With PBEsol, we obtain for N incorporated on the C sublattice in trigonal Ti<sub>2</sub>C (R-3m) (substituted fraction x = 1/12) (remark: doubtful: it relaxed to a cell whose proportions differ from the given one's by over 8%) a ΔE<sub>sub</sub> of -2.11 eV.
With PBEsol, we obtain for Al incorporated on the Fe sublattice (site 2 of 4) in Fe<sub>8</sub>TiY<sub>3</sub> (Cm) (substituted fraction x = 1/24) (remark: doubtful) a ΔE<sub>sub</sub> of -0.45 eV.
With PBEsol, we obtain for S incorporated on the O sublattice (next to 3 Hf and 3 Zr) in Zr<sub>9</sub>Hf<sub>3</sub>O<sub>4</sub> (R32) (substituted fraction x = 1/8) a ΔE<sub>sub</sub> of 2.85 eV.
With PET-OMat-S (machine-learned potential), we obtain for Cd substituting for Mg in Mg2TaPt3 (P4/mmm) (1 in 8) a ΔE<sub>sub</sub> of 0.93 eV.
With SCAN+rVV10, we obtain for Ti incorporated on the Hf sublattice (site 1 of 3) in Hf<sub>5</sub>C<sub>4</sub>N (C2/m) (substituted fraction x = 1/15) (remark: doubtful: it includes the strain energy of another functional's geometry) a ΔE<sub>sub</sub> of 0.51 eV.
Calculations on Ge incorporated on the Cd sublattice in rock-salt CdS (Fm-3m) (substituted fraction x = 1/27) with HSE06 (remark: doubtful: it includes the strain energy of another functional's geometry) yield a ΔE<sub>sub</sub> of 0.76 eV.
Calculations on P incorporated on the S sublattice in Ag<sub>4</sub>TeO<sub>4</sub>S (P2<sub>1</sub>3) (substituted fraction x = 1/4) with HSE06 (remark: doubtful: the cell isn't fully relaxed) yield a ΔE<sub>sub</sub> of -1.42 eV.
With PBEsol, we obtain for P incorporated on the O sublattice in Li<sub>2</sub>O (P4<sub>2</sub>/mnm) (substituted fraction x = 1/8) a ΔE<sub>sub</sub> of 6.15 eV.
Calculations on Zn substituting for W in BaWO4 (C2/c) (1 in 4) with PBEsol yield a ΔE<sub>sub</sub> of 12.23 eV.
Calculations on Sc incorporated on the Ta sublattice in Mo<sub>6</sub>VTa (P4/mmm) (substituted fraction x = 1/4) with r2SCAN+SOC yield a ΔE<sub>sub</sub> of 1.03 eV.
With HSE06, we obtain for Au incorporated on the Mg sublattice in ZnMgSi<sub>2</sub>P<sub>4</sub> (I-4) (substituted fraction x = 1/5) (remark: doubtful: it includes the strain energy of another functional's geometry) a ΔE<sub>sub</sub> of 2.01 eV.
With r2SCAN, we obtain for Li substituting for Zn in Cd3ZnSe4 (P-43m) (1 in 4) a ΔE<sub>sub</sub> of 0.20 eV.
Calculations on B incorporated on the Si sublattice (next to 4 Si) in GeSi<sub>2</sub> (Pmna) (substituted fraction x = 1/16) with SOGGA yield a ΔE<sub>sub</sub> of 0.63 eV.
With optB88-vdW, we obtain for Se incorporated on the Te sublattice (site 4 of 4) in ReMo<sub>2</sub>NbTe<sub>8</sub> (Pmm2) (substituted fraction x = 1/32) (remark: doubtful: it includes the strain energy of another functional's geometry) a ΔE<sub>sub</sub> of -0.60 eV.
With r2SCAN+SOC, we obtain for Sn incorporated on the In sublattice (next to 3 Cu, 3 In and 8 Ni) in In<sub>4</sub>Cu<sub>3</sub>Ni<sub>5</sub> (P3m1) (substituted fraction x = 1/12) (remark: doubtful: it includes the strain energy of another functional's geometry) a ΔE<sub>sub</sub> of 0.05 eV.
Calculations on Ge incorporated on the Si sublattice in A15 Nb<sub>3</sub>Si (substituted fraction x = 1/8) with PBEsol yield a ΔE<sub>sub</sub> of 0.33 eV.
With r2SCAN, we obtain for Bi incorporated on the Pb sublattice in PbB<sub>2</sub>ZrO<sub>6</sub> (R-3) (substituted fraction x = 1/7) a ΔE<sub>sub</sub> of 2.91 eV.
With BEEF-vdW, we obtain for Se substituting for S (4-fold site) in Sc3S4 (P-1) (1 in 16) (remark: doubtful: it includes the strain energy of another functional's geometry) a ΔE<sub>sub</sub> of 0.58 eV.
Calculations on Sc incorporated on the Zr sublattice in Zr<sub>3</sub>O (P6<sub>3</sub>22) (substituted fraction x = 1/18) with r2SCAN+SOC (remark: doubtful: it includes the strain energy of another functional's geometry) yield a ΔE<sub>sub</sub> of -0.14 eV.
With PBEsol, we obtain for Hf incorporated on the Ca sublattice in PtCuCaGe<sub>2</sub> (I-4m2) (substituted fraction x = 1/5) a ΔE<sub>sub</sub> of 1.14 eV.
Calculations on a Ge-for-Ni substitution (Ge<sub>Ni</sub>) in 2H-barium nickel trioxide (P6<sub>3</sub>/mmc) (1/6 substitution) with r2SCAN+rVV10 yield a ΔE<sub>sub</sub> of -2.29 eV.
With PBEsol, we obtain for Ag substituting for Rh (12-fold site) in YRh3P (I4mm) (1 in 15) a ΔE<sub>sub</sub> of 0.97 eV.
Calculations on Hg substituting for Au in Y6AuAg5 (P2/m) (1 in 4) with SOGGA (remark: doubtful: it includes the strain energy of another functional's geometry) yield a ΔE<sub>sub</sub> of 0.44 eV.
With r2SCAN+rVV10, we obtain for Mg incorporated on the Mn sublattice in NiMnF<sub>6</sub> (R-3) (substituted fraction x = 1/4) a ΔE<sub>sub</sub> of 1.16 eV.
With BEEF-vdW, we obtain for Pd incorporated on the Ir sublattice (site 1 of 2) in RhIr<sub>4</sub>Y<sub>2</sub>B<sub>4</sub> (Fmmm) (substituted fraction x = 1/12) (remark: doubtful: it includes the strain energy of another functional's geometry) a ΔE<sub>sub</sub> of 0.79 eV.
With PET-OMat-S (machine-learned potential), we obtain for Au substituting for Mn in MnAl (Pm-3m) (1 in 16) a ΔE<sub>sub</sub> of 0.31 eV.
With PET-OMat-S (machine-learned potential), we obtain for Se incorporated on the Te sublattice (site 6 of 6) in ZnCd<sub>2</sub>Te<sub>3</sub> (P1) (substituted fraction x = 1/12) a ΔE<sub>sub</sub> of -0.31 eV.
Calculations on In incorporated on the Mg sublattice in Bi<sub>3</sub>Mg<sub>4</sub>Cs (P4/mmm) (substituted fraction x = 1/16) with PET-MAD-S 1.6 (machine-learned potential) yield a ΔE<sub>sub</sub> of 0.88 eV.
Calculations on Pt substituting for Ni (next to 2 In, 6 Ni and 3 Sb) in Ni6In2SnSb (P-6m2) (1 in 24) with vdW-DF-cx (remark: doubtful: it includes the strain energy of another functional's geometry) yield a ΔE<sub>sub</sub> of 0.57 eV.
With HSE06, we obtain for Cd incorporated on the Zn sublattice (site 1 of 2) in ZnAs<sub>2</sub> (P2<sub>1</sub>/c) (substituted fraction x = 1/16) a ΔE<sub>sub</sub> of 0.49 eV.
With r2SCAN, we obtain for Cl substituting for F (site 1 of 3) in CuZnF5 (C2/c) (1 in 20) (remark: not the ground state) a ΔE<sub>sub</sub> of 2.16 eV.
Calculations on vanadium incorporated on the Al sublattice (11-fold site) in Al<sub>3</sub>Cu<sub>2</sub> (P-3m1) (substituted fraction x = 1/18) with LDA (remark: doubtful: it includes the strain energy of another functional's geometry) yield a ΔE<sub>sub</sub> of 0.93 eV.